Simulation summary

* Hf<sub>2</sub>Pt<sub>2</sub>ZnHg intermetallic (No. 2): r2SCAN meta-GGA (remark: doubtful: the cell and its end members may not have kept one structure) mixing energy relative to HfPtZn and HfPtHg in the Cmcm structure -11.80 meV atom⁻¹